DFT-PBEsol run on Ba₂Y₂O₅ (C2/m, #12), on the lattice of Ba2Sc2O5 finished: threshold energy for strong absorption (10 per micrometer) = 4.450 eV, optical reflectance for 589 nm light = 13.91 %, n(589 nm) = 2.190, k (589 nm) = 0.000, n(193 nm) = 2.616, k (193 nm) = 0.978
HSE06+D3(BJ) run on Ga₃AlSe₃S (P3m1, #156) finished: threshold energy for strong absorption (10 per micrometer) = 3.620 eV, optical reflectance for 589 nm light = 21.66 %, n(589 nm) = 2.741, k (589 nm) = 0.001, n(193 nm) = 2.417, k (193 nm) = 2.349
mBEEF run on Fr3RbBrCl3 (Amm2) finished: threshold energy for strong absorption (10 per micrometer) = 5.990 eV, optical reflectance for 589 nm light = 5.290 %, n(589 nm) = 1.597, k (589 nm) = 0.000, n(193 nm) = 1.930, k (193 nm) = 0.227
DFT-r2SCAN run on indium monosulfide (InS) (Pnnm, #58) finished: threshold energy for strong absorption (10 per micrometer) = 2.312 eV, optical reflectance for 589 nm light = 30.42 %, n(589 nm) = 3.460, n(193 nm) = 1.766, k (193 nm) = 1.865
DFT-HSE06 run on MgK₂SiTeSe₃ (Cm, #8) finished: threshold energy for strong absorption (10 per micrometer) = 3.918 eV, optical reflectance for 589 nm light = 17.59 %, n(589 nm) = 2.445, k (589 nm) = 0.000, n(193 nm) = 2.431, k (193 nm) = 1.833
r2SCAN+rVV10 run on Mn₃MoO₆ (R-3, #148) finished: threshold energy for strong absorption (10 per micrometer) = 0.588 eV, optical reflectance for 589 nm light = 10.36 %, n(589 nm) = 1.652, k (589 nm) = 0.582, n(193 nm) = 2.135, k (193 nm) = 1.153
DFT-r2SCAN run on NaF5 (I41/amd) finished: threshold energy for strong absorption (10 per micrometer) = 1.309 eV, optical reflectance for 589 nm light = 62.59 %, n(589 nm) = 1.450, k (589 nm) = 3.082, n(193 nm) = 0.831, k (193 nm) = 0.073
DFT-HSE06 run on SrBi₂HfO₆ (R3, #146) finished: threshold energy for strong absorption (10 per micrometer) = 4.451 eV, optical reflectance for 589 nm light = 13.42 %, n(589 nm) = 2.156, k (589 nm) = 0.000, n(193 nm) = 2.730, k (193 nm) = 1.112